Calculated properties

[r2SCAN meta-GGA] Rh₂GeSi in Pmn2₁, no. 31: states at the Fermi level = 0.38 per eV per atom
[r2SCAN meta-GGA] Mo₃W in Cmcm, no. 63: plasma frequency = 7.75 eV, rms Fermi velocity = 8.36 ×10⁵ m/s, resistivity times mean free path = 7.16 ×10⁻¹⁶ Ω m², lowest plasma frequency = 7.66 eV, highest plasma frequency = 7.86 eV, resistivity times mean free path along best axis = 6.95 ×10⁻¹⁶ Ω m²
[r2SCAN meta-GGA] Zn₅Ir in Cmmm, no. 65: mean Bader basin volume (Ir) = 19.8 Å³, mean Bader basin volume (Zn) = 12.6 Å³
[r2SCAN meta-GGA] GaIr₅Mn₂B₂ in P4/mbm, no. 127: net moment = 0.00 μB/atom
[r2SCAN meta-GGA] NiTaTi in Fmmm, no. 69: states at Fermi level with spin-orbit coupling = 0.99 per eV per atom, cohesive energy with spin-orbit coupling = 5.84 eV/atom
[r2SCAN meta-GGA] Sn₄Zn₃RhBa₂ in P4̄m2, no. 115: absorption of a small sphere in water (400 to 700 nm) = 19 μm²/μm³, absorption of a small sphere in water (700 to 1350 nm) = 6.2 μm²/μm³
[r2SCAN meta-GGA] RuBi₂LaO₈ in Cmmm, no. 65: mean Bader basin volume (La) = 19.0 Å³, mean Bader basin volume (Bi) = 17.7 Å³, mean Bader basin volume (Ru) = 9.4 Å³, mean Bader basin volume (O) = 15.0 Å³
[r2SCAN meta-GGA] GaNb₄B in P4/mcc, no. 124: calculated band gap = 0.00 eV
[r2SCAN+rVV10] NaK₂AsI₆ in R3, no. 146: calculated least direct gap = 2.50 eV, calculated band gap with spin-orbit coupling = 2.24 eV
[r2SCAN+rVV10] Ag₄RbBr₇ in Immm, no. 71: plasma frequency = 2.47 eV, rms Fermi velocity = 4.01 ×10⁵ m/s, resistivity times mean free path = 33.9 ×10⁻¹⁶ Ω m², lowest plasma frequency = 0.31 eV, highest plasma frequency = 3.06 eV, resistivity times mean free path along best axis = 22.4 ×10⁻¹⁶ Ω m²
[r2SCAN meta-GGA] NbTiB₂ in Amm2, no. 38: mean interband ε2 from 800 to 2500 nm = 18
[r2SCAN+U] Mn₄YCa₃O₁₂ in Pm, no. 6: nearest neighbours (Mn–O) = 1.90 Å, nearest neighbours (Y–O) = 2.28 Å, nearest neighbours (Ca–O) = 2.31 Å
[r2SCAN+rVV10] BiAuCa₄O in I4mm, no. 107: plasma frequency = 2.21 eV, rms Fermi velocity = 4.52 ×10⁵ m/s, resistivity times mean free path = 47.8 ×10⁻¹⁶ Ω m², lowest plasma frequency = 2.12 eV, highest plasma frequency = 2.26 eV, resistivity times mean free path along best axis = 43.7 ×10⁻¹⁶ Ω m²
[r2SCAN+U+rVV10] MoNaRb₂Cl₆ in Fm3̄m, no. 225: energy above hull = 0.0 meV/atom, density = 3.11 g/cm³
[r2SCAN+rVV10] Y3Zr2Sb3 in P63/mcm: reflectance (450 nm) = 38 %, reflectance (550 nm) = 41 %, reflectance (633 nm) = 45 %, reflectance (650 nm) = 46 %
[r2SCAN meta-GGA] ThCrBaN₄ in P2₁/m, no. 11: bulk over shear modulus = 2.95, longitudinal sound speed = 4.00 km/s, transverse sound speed = 1.93 km/s, mean sound speed = 2.17 km/s, Debye temperature = 251 K, minimum lattice thermal conductivity = 0.66 W/(m K)
[r2SCAN meta-GGA] ZrScGe in P6̄2m, no. 189: volume = 20.2 Å³/atom
[r2SCAN meta-GGA] Pd₁₂Mn₃Ti in P4/mmm, no. 123: mean Bader charge (Ti) = 1.60 e, mean Bader charge (Mn) = 0.96 e, mean Bader charge (Pd) = -0.37 e
[r2SCAN + SOC] Ti₃Bi₃LaO₁₂ in Pc, no. 7: valence spin splitting = 8 meV, conduction spin splitting = 1 meV
[r2SCAN+U+rVV10] RbNiInCl6 in P312: site moments (Ni) = 1.69 μB, site moments (Cl) = 0.04 μB
[r2SCAN+rVV10] TlCsTe in C2/m, no. 12: mean Bader charge (Cs) = 0.76 e, mean Bader charge (Tl) = 0.22 e, mean Bader charge (Te) = -0.98 e
[r2SCAN meta-GGA] Fe4Zn5 in I4/mmm: resistivity times mean free path along worst axis = 12.3 ×10⁻¹⁶ Ω m², spin polarisation of current = 64 %
[r2SCAN+rVV10] CaPd2Bi3 in Pmc21: electrons per atom (filled shells, Pd 4d) = 9.4, band centre from the Fermi level (filled shells, Pd 4d) = -3.12 eV, electrons per atom (filled shells, Bi 6s) = 1.8, band centre from the Fermi level (filled shells, Bi 6s) = -11.00 eV, electrons per atom (filled shells, Bi 6p) = 3.4, band centre from the Fermi level (filled shells, Bi 6p) = -3.04 eV
[r2SCAN+rVV10] beta-SnCsI₃: electrons per atom (filled shells, Cs 5p) = 6.0, band centre from the valence band top (filled shells, Cs 5p) = -9.20 eV, electrons per atom (filled shells, Sn 5s) = 1.9, band centre from the valence band top (filled shells, Sn 5s) = -6.56 eV, electrons per atom (filled shells, Sn 5p) = 1.8, electrons per atom (filled shells, I 5p) = 5.4